Calculated properties

anion-substituted WZ Al0.67Sc0.33N ([P] = 4.17% of anions), 0 GPa, one Al32Sc16P2N46 quasirandom supercell, lowest of the unconstrained ferroelectric switching paths found, 48 formula units
functional: HSE06 on r²SCAN+rVV10 geometries
remark: not checked against measurements
switching barrier: 57.2 meV per formula unit

polar orthorhombic (Pca21) HfO2 with In on 6.25% of the cation sites and compensating vacancies on 1.56% of the O sites, (001) film at 0% biaxial strain, one quasi-random Hf30In2O63 cell, uniform polarization reversal through the tetragonal structure
functional: PBEsol
remark: not checked against measurements
switching barrier: 64.4 meV per formula unit
energy of the reversed state relative to the start, with the dopants left in place: -0.8 meV per formula unit
spontaneous polarization (half the charge switched along c): 50.5 μC/cm²

polar orthorhombic (Pca21) Hf0.5Zr0.5O2 with Sr on 6.25% of the cation sites and Nb on 12.5% of the cation sites, 0 GPa, one Hf13Zr13Nb4Sr2O64 quasirandom supercell, lowest of the unconstrained ferroelectric switching paths found, 32 formula units
functional: r²SCAN+rVV10
remark: not checked against measurements; its saddle is one of uniform reversal
switching barrier: 26.6 meV per formula unit

Pca2₁ HfO2 with 6.25% Y on cation sites, compensated by vacancies on 1.56% of O sites, (111) film, 0% biaxial strain, Hf30Y2O63 SQS cell, homogeneous polarization switching with polar and spacer layers interchanged
functional: LDA
remark: not checked against measurements
switching barrier: 58.7 meV per formula unit
energy of the reversed state relative to the start, with the dopants left in place: 17.9 meV per formula unit
spontaneous polarization (half the charge switched along c): 51.5 μC/cm²

Si-substituted wurtzite AlN (cation-site fraction 6.25%) with compensating cation vacancies (cation-site fraction 2.08%), (0001) film, equibiaxial strain +1%, one SQS realization (Al44Si3N48), lowest unconstrained path found for polarization switching in 48 f.u.
functional: LDA
remark: not checked against measurements
switching barrier: 67.4 meV per formula unit

wurtzite ZnO alloyed with Li and Al at 4.17% and 4.17% of the cation sites, respectively, 0 GPa, one Zn44Li2Al2O48 quasirandom supercell, spatially uniform +P to −P switching through P6_3/mmc
functional: HSE06 on r²SCAN+rVV10 geometries
remark: not checked against measurements
switching barrier: 118.7 meV per formula unit

wurtzite Al0.67Sc0.33N alloyed with Ca and Ti at 2.08% and 2.08% of the cation sites, respectively, 0 GPa, one Al30Sc16TiCaN48 quasirandom supercell, lowest of the unconstrained ferroelectric switching paths found, 48 formula units
functional: r²SCAN+rVV10
remark: not checked against measurements
switching barrier: 65.8 meV per formula unit

polar orthorhombic (Pca21) HfO2 with Sc on 12.5% of the cation sites and W on 6.25% of the cation sites, zero stress, single Hf26Sc4W2O64 SQS cell, homogeneous polarization switching with polar and spacer layers interchanged
functional: LDA
remark: not checked against measurements; another path to the same state is lower
switching barrier: 100.8 meV per formula unit